Simulation summary

GeSi8C (R3m), +1.5% (10-10) biaxial strain, out-of-plane dimension fixed / PET-OMat-S (machine-learned potential) / strain energy Es: 5.742 meV/atom / average in-plane stress (σxx + σyy)/2 (tensile > 0): 3.193 GPa
W2IrPt (Pmmm) / HSE06 / N(E) within ~0.2 eV of EF: 0.415 states/eV per atom / ⟨vF⟩: 6.194 10⁵ m/s
CaScS2 (P63/mmc) / PBEsol / volume per atom: 19 Å³ per atom
La2ZnIn3 (Cm) / r2SCAN / ΔEf: -0.6 eV/atom